Calculated properties

* CaTiF6 (Fm-3m), (001) slab, 8.2 Å film: GGA-PBEsol calculated direct band gap 4.861 eV
* RbLaSe2 (R-3m), (11-20) slab, 4.4 Å film: optB88-vdW calculated direct band gap 2.774 eV
* CdO (Fm-3m), (001) slab, 16.5 Å film: r²SCAN calculated direct band gap 1.465 eV; vs measured: bulk CdO (Fm-3m): smallest direct gap 2.3 eV (approximate)
* Li5ReN4 (Pmmn), (010) slab, 10.0 Å film: HSE06 calculated direct band gap 3.398 eV
* Mg2HgS3 (Fdd2), (010) surface, 12.1 Å film: HSE06 calculated direct band gap 3.063 eV
* InGaPSb (Pmm2), (100) surface, 10.5 Å film: GGA-PBEsol calculated direct band gap 0.457 eV
* Cs2PbF6 (P-3m1), (11-20) slab, 12.8 Å film: LDA calculated direct band gap 3.408 eV
* PbSnTe2 (R3m): GGA-PBEsol (remark: doubtful: the gap is so narrow that the bands may be crossed or inverted) calculated direct band gap 0.788 eV